r²SCAN gives cubic SrMn7O12 (space group Im-3, No. 204) (remark: doubtful: two programs disagree under PBEsol) a spin polarization P close to the Fermi level of 99.97 %. WC predicts that infinite-layer SrCuO2 (space group P4/mmm, No. 123) (-3.6% biaxial strain in the (100) plane) has a DOS within ~0.2 eV of EF of 0.184 states/eV per atom and an average vF of 6.533 10⁵ m/s. PBEsol gives triclinic Ba2Cu2Cd2Te5 (space group P1, No. 1) (P1 order with 56% unlike pairs) a V/N of 30.3 Å^3/atom. PET-MAD-S 1.6+D3(BJ) (machine-learned potential) predicts that trigonal Ga7AlTe2Se6 (space group P3m1, No. 156) (+1% uniaxial strain along [1-100]) has an E_strained − E_unstrained of 0.666 meV atom⁻¹ and a uniaxial tensile stress (negative in compression) of 0.825 GPa.